First-principles data

At the r²SCAN level, the F_O substitution in the TiN(111)/amorphous HfO₂/TiN(111) sandwich containing 5.2 extra O per nm² (1.9 Å from the terminating plane of the electrode at interface 1, local bonding 1 Hf + 3 Ti, density per area 8.6×10¹³ cm⁻²) (remark: one site in one model; the defect moves or rebonds away from this site; includes a wider rearrangement of the stack; not checked against measurements) shows a defect formation energy for electrons exchanged with the electrode Fermi level, with respect to F₂ and O₂ molecules of -1.14 eV.
At the HSE06 level, Al on Ti's site in a stack of amorphous SiO2 between TiN(001) electrodes with 1.7 more O per nm² (in the electrode's outer plane at interface 1, at a site bonded to 5 N, 8.6×10¹³ per cm²) (remark: one site in one model; a hybrid's energy for a metal is a doubtful reference; not checked against measurements) shows a formation energy with E_F pinned to the electrode's Fermi level, against fcc Al and hcp Ti of 1.90 eV.
At the LAK level, H_O in a-HfO₂ between platinum electrodes with (111) surfaces (1.9 Å from the terminating plane of the electrode at interface 1, local bonding 2 Hf + 1 Pt, density per area 9.9×10¹³ cm⁻²) (remark: one site in one model; the defect moves or rebonds away from this site; includes a wider rearrangement of the stack; run without spin; not checked against measurements) shows a defect formation energy for electrons exchanged with the electrode Fermi level, with respect to H₂ and O₂ molecules of 1.67 eV.
At the PBEsol level, interstitial H in a stack of amorphous HfO2 between Ti3AlC(001) electrodes (4.0 Å inside the electrode from interface 1, 7.2×10¹³ per cm²) (remark: one site in one model; not checked against measurements) shows a defect formation energy at the electrode Fermi level, referenced to H₂ molecules of -0.26 eV.
According to LAK, a V_O defect in the W(110)–m-HfO₂(010)–W(110) sandwich (in m-HfO₂, 9.7 Å from the outermost atomic plane of the electrode at interface 1, coordinated by 3 Hf, 9.4×10¹³ cm⁻²) (remark: one site in one model; not checked against measurements) has a defect formation energy at the electrode Fermi level, referenced to O₂ molecules of 6.76 eV, an energy cost of moving oxygen from this site to an interstitial site deep in the electrode (negative when favourable) of 7.56 eV and an interface segregation energy of O from this site, nearer interface (negative if favourable) of 1.89 eV.
According to LAK, interstitial F in a stack of amorphous HfO2 between Ru(0001) electrodes (2.7 Å inside the electrode from interface 1, 10.5×10¹³ per cm²) (remark: one site in one model; far spins add noise; not checked against measurements) has a defect formation energy at the electrode Fermi level, referenced to F₂ molecules of 2.55 eV.
According to PBEsol, an N vacancy in a stack of amorphous Al₂O₃ sandwiched between TaN(001) electrodes, with an excess of 4.8 O per nm² (electrode surface layer at interface 1, local coordination 5×Ta, areal concentration 8.0×10¹³ cm⁻²) (remark: one site in one model; includes a wider rearrangement of the stack; not checked against measurements) has a defect formation energy at the electrode Fermi level, referenced to N₂ molecules of 2.04 eV.
According to HSE06, oxygen vacancy in TiN(001)/a-Al₂O₃/TiN(001) stack with oxygen content raised by 5.2 atoms per nm² (interface #2, 5.9 Å from the electrode's outermost atomic layer, in amorphous Al₂O₃, CN = 3 (Al), 8.6×10¹³/cm²) (remark: one site in one model; includes a wider rearrangement of the stack; a lone defect's would differ; not checked against measurements) has a defect formation energy at the electrode Fermi level, referenced to O₂ molecules of 5.13 eV, an energy cost of moving oxygen from this site to an interstitial site deep in the electrode (negative when favourable) of 6.87 eV and a gettering energy of this site's O at pre-existing N vacancies in the electrode (negative = favorable) of 0.67 eV.
According to LAK, an O vacancy in an W(110)-electrode stack of amorphous Al₂O₃ holding 6.2 more O per nm² (interface #1, 5.4 Å from the electrode's outermost atomic layer, in amorphous Al₂O₃, CN = 4 (Al), 8.8×10¹³/cm²) (remark: one site in one model; includes a wider rearrangement of the stack; a lone defect's would differ; not checked against measurements) has a defect formation energy at the electrode Fermi level, referenced to O₂ molecules of 4.64 eV, an energy cost of moving oxygen from this site to an interstitial site deep in the electrode (negative when favourable) of 5.43 eV and an interface segregation energy of O from this site, nearer interface (negative if favourable) of 0.34 eV.
According to r²SCAN, N on O's site in a stack of amorphous HfO2 between TaN(001) electrodes with 4.8 more O per nm² (9.0 Å from the electrode's outer plane at interface 1, in the amorphous HfO2, at a site bonded to 3 Hf, 8.0×10¹³ per cm²) (remark: one site in one model; not checked against measurements) has a defect formation energy for electrons exchanged with the electrode Fermi level, with respect to N₂ and O₂ molecules of 3.52 eV.
At the r²SCAN level, Mo on Al's site in a stack of amorphous Al2O3 between Mo(110) electrodes with 6.2 more O per nm² (z = 1.9 Å from the electrode's outer plane, interface 1, 5 O coordination, 8.9×10¹³ cm⁻²) (remark: one site in one model; includes another atom's leaving its site; includes a wider rearrangement of the stack; not checked against measurements) shows a formation energy at the electrode's Fermi level (against bcc Mo and fcc Al) of 2.32 eV.
At the PBEsol level, an N vacancy in a stack of amorphous ZrO₂ sandwiched between TiN(001) electrodes, with an excess of 5.2 O per nm² (electrode surface layer at interface 1, local coordination 5×Ti, areal concentration 8.6×10¹³ cm⁻²) (remark: one site in one model; the defect moves or rebonds away from this site; includes another atom's leaving its site; includes a wider rearrangement of the stack; not checked against measurements) shows a defect formation energy at the electrode Fermi level, referenced to N₂ molecules of -1.10 eV.
At the HSE06 level, La on Si's site in a stack of amorphous SiO2 between Mo(110) electrodes with 1.8 more O per nm² (8.7 Å from the electrode's outer plane at interface 1, in the amorphous SiO2, at a site bonded to 4 O, 8.9×10¹³ per cm²) (remark: one site in one model; includes a wider rearrangement of the stack; a lone defect's would differ; a hybrid's energy for a metal is a doubtful reference; not checked against measurements) shows a formation energy at the electrode's Fermi level (against double hcp La and Si) of 0.98 eV.
According to LAK, F on O's site in a stack of orthorhombic Hf0.5Zr0.5O2 between W(001) electrodes with 6.0 more O per nm² (1.9 Å from the terminating plane of the electrode at interface 2, local bonding 1 Hf + 2 W, density per area 7.5×10¹³ cm⁻²) (remark: one site in one model; not checked against measurements) has a defect formation energy for electrons exchanged with the electrode Fermi level, with respect to F₂ and O₂ molecules of -0.24 eV.
At the HSE06 level, a C vacancy in a stack of monoclinic HfO2(001) between TaC(001) electrodes (6-fold Ta-coordinated site in the electrode, 4.4 Å from interface 1, 7.5×10¹³ cm⁻²) (remark: one site in one model; not checked against measurements) shows a formation energy at the electrode's Fermi level (against graphite) of -0.04 eV.
According to HSE06, interstitial F in a stack of orthorhombic Hf0.5Zr0.5O2 between TiN(111) electrodes with 5.6 more O per nm² (distance to the outermost electrode plane 2.1 Å, interface 2, sheet density 6.3×10¹³ cm⁻²) (remark: one site in one model; run without spin; not checked against measurements) has a defect formation energy at the electrode Fermi level, referenced to F₂ molecules of -3.94 eV.